DFT results

According to r²SCAN, the (0 0 1) surface plane of orthorhombic thorium tantalum carbide ThTaC2 in Pnma has a work function of 3.88 eV.
At the r²SCAN level, the (10-12) surface plane of hexagonal aluminum hafnium nitride AlHf4N3 in P63/mmc shows a work function of 3.26 eV.
At the rev-vdW-DF2 level, the (4 0 -1) surface plane of monoclinic niobium selenide NbSe5 in C2/m shows a work function of 4.77 eV.
At the r²SCAN level, the (1 1 0) surface plane of tetragonal Cu5Au4 intermetallic in I4/mmm shows a work function of 4.83 eV.